{"formula": "reaction Ru(chd)(CO)3* → Ru(chd)(CO)2* + CO* on Ru(10-15) precovered with 5.9 CO per nm²", "case": "1.69 nm² cell, chd: 1,3-cyclohexadiene", "xc": "RPBE//rev-vdW-DF2", "remark": "the clean surface was searched harder than the layer; it binds differently on the clean surface", "coverage-induced shift of the transition-state energy from its clean-surface value, both relative to the gas phase [eV]": 0.95}
{"formula": "the reaction H2O2* → OOH* + H* on Rh(111) precovered with 1.9 (EtCp) per nm²", "case": "1.57 nm² cell", "xc": "r²SCAN+rVV10//rev-vdW-DF2", "remark": "the same calculation in rev-vdW-DF2 missed its lab check on clean surfaces' barriers; the slab's lower magnetic state isn't used; a reactant or product has no intact minimum; the clean surface's cell may differ in width; the clean surface's value is doubtful", "coverage-induced shift of the transition-state energy from its clean-surface value, both relative to the gas phase [eV]": 0.15}
{"formula": "the reaction HCHO* → HCO* + H* on Ir(111) precovered with 1.9 hfac per nm²", "case": "1.61 nm² cell, hfac: hexafluoroacetylacetonate", "xc": "optB88-vdW//rev-vdW-DF2", "remark": "the same calculation in rev-vdW-DF2 missed its lab check on clean surfaces' barriers; the saddle is mainly another motion than the bond's breaking; the clean surface's cell may differ in width; the clean surface's value is doubtful", "coverage-induced shift of the transition-state energy from its clean-surface value, both relative to the gas phase [eV]": 0.11}
{"formula": "decomposition of surface-bound MoCl5 to surface-bound MoCl4 and Cl on Mo(321) with 16.2 coadsorbed B atoms per nm²", "case": "1.11 nm² surface supercell", "xc": "rev-vdW-DF2", "remark": "this method missed its lab check on clean surfaces' barriers; the search may have missed a lower arrangement of the layer; the clean surface was searched harder than the layer; the clean surface's value is doubtful", "coverage-induced shift of the transition-state energy from its clean-surface value, both relative to the gas phase [eV]": 2.99}